Computed values

When NaSmVO4 in P-421m is calculated with r2SCAN+U (remark: 4f moments left out), the magnetic moment is 0.00 Bohr magnetons per atom. We ran HSEsol on AgSbSe2 in R-3m, No. 166 and found that its magnetic moment is 0.00 Bohr magnetons per atom. We ran r2SCAN+rVV10 on CsO2Tl in Pbca, No. 61 and found that its magnetic moment is 0.00 Bohr magnetons per atom. We ran r2SCAN+U+rVV10 on CuNiBr4 in Pc and found that its magnetic moment is 0.00 Bohr magnetons per atom. We ran r2SCAN+rVV10 on CsTa3S6 in P-62m and found that its magnetic moment is 0.03 Bohr magnetons per atom. We ran r2SCAN+U on CoCu3O4 in Pmma, No. 51 and found that its magnetic moment is 0.00 Bohr magnetons per atom. We ran DFT-r2SCAN on Al2FeLu in Cmcm, No. 63 and found that its magnetic moment is 0.52 Bohr magnetons per atom. When LiO4Re in I-4, No. 82 is calculated with r2SCAN+rVV10, the magnetic moment is 0.00 Bohr magnetons per atom.